{"compound": "α-cristobalite SiO2(101) with 4.9 single silanols per nm²", "system": "Si atom (in C6H14NSi; bonded to N and 2 C, and to O of the surface) of the adsorbed product of the step O-H* + SiMe3(NC4H8) → O-SiMe2(NC4H8)* + CH4, coverage 0.61 per nm²", "method": "r2SCAN on r2SCAN+rVV10 geometries", "remark": "the product may have lower forms", "ground-state Bader charge of Si [e]": 2.97, "Q_Bader of Si (final state, incl. core-hole charge) [e]": 2.50, "adsorbate's uptake of Bader electrons in response to core ionisation (overstates the charge transfer)": 0.21}
{"compound": "β-Si3N4", "system": "point defect Nb_Si, charge +1, atom: Si with 4 N at 1.72 to 1.75 Å, 3.0 Å from the defect", "method": "DFT (r2SCAN)", "ground-state Bader charge of Si [e]": 3.08, "Bader charge difference Δq of Si (defective minus pristine crystal) [e]": 0.00}
{"compound": "H/Si(100)-(2×1) (1 ML, one H per dimer atom)", "system": "surface Si atom (bonded to 3 Si, and to Al of the adsorbate; level with the adsorbate-free surface's top heavy atom) beside the adsorbed product of the step Si-H* + AlMe2(OiPr) → Si-AlMe(OiPr)* + CH4, coverage 0.85 per nm²", "method": "r2SCAN on r2SCAN+rVV10 geometries", "remark": "the product may have lower forms", "ground-state Bader charge of Si [e]": -0.47, "Q_Bader of Si (final state, incl. core-hole charge) [e]": -1.57}
{"compound": "4H-SiC", "space_group": "P63mc", "system": "O on C's site next to interstitial O, 4H polytype, charge 0, on the C site with 4 Si at 1.89 Å", "method": "DFT (r2SCAN)", "mean Bader charge per atom for 4 Si atoms lying 2.1 Å from the defect center [e]": 2.86, "mean Bader charge per atom for 4 C atoms lying 3.0 Å from the defect center [e]": -2.70, "atoms-in-molecules (AIM) charge of one silicon atom 3.1 Å from the defect's center [e]": 2.72, "mean Bader charge per atom for 8 C atoms lying 3.2 Å from the defect center [e]": -2.74, "atoms-in-molecules (AIM) charge of one silicon atom 3.6 Å from the defect's center [e]": 2.73}